- orthorhombic CaHgSi (space group No. 63): r²SCAN Vzz at the Ca nucleus -0.80 ×10²¹ V/m², asymmetry parameter of the electric field gradient at Ca 0.28, magnitude of CQ(Ca) 0.785 MHz, highest Ca NQR frequency 0.167 MHz, Vzz at the Si nucleus -3.12 ×10²¹ V/m², asymmetry parameter of the electric field gradient at Si 0.22
- orthorhombic LiMnPO4 (space group No. 63): r2SCAN+U Vzz at the Li nucleus -0.22 ×10²¹ V/m², asymmetry parameter of the electric field gradient at Li 0.03, magnitude of CQ(Li) 0.210 MHz, highest Li NQR frequency 0.105 MHz, Vzz at the Mn nucleus -3.01 ×10²¹ V/m², asymmetry parameter of the electric field gradient at Mn 0.81
- orthorhombic FrZnSbTe3 (space group No. 63): r2SCAN+rVV10 Vzz at the Fr nucleus 13.6 ×10²¹ V/m², asymmetry parameter of the electric field gradient at Fr 0.21, Vzz at the Zn nucleus -2.40 ×10²¹ V/m², asymmetry parameter of the electric field gradient at Zn 0.26, magnitude of CQ(Zn) 7.08 MHz, highest Zn NQR frequency 2.10 MHz
- triclinic C14H10N4O6Zn (space group No. 2): r2SCAN+rVV10 Vzz at the Zn nucleus -3.72 ×10²¹ V/m², asymmetry parameter of the electric field gradient at Zn 0.66, magnitude of CQ(Zn) 11.0 MHz, highest Zn NQR frequency 3.08 MHz